Calculated properties

3C-SiC in F-43m, neutral Si vacancy, 54-atom cell | PBE | calculated widest gap near the Fermi level 0.544 eV | calculated gap between filled and empty levels 0.000 eV; vs experimental value: undoped SiC (3C, F-43m): band gap 2.3 eV (indirect)